Simulation summary

| compound | symmetry | system | functional | ionization energy [eV] |
|---|---|---|---|---|
| In2 Se1 Te1 | Pmn2₁, orthorhombic | ultrathin sheet, 2 ML | LDA | 5.45 |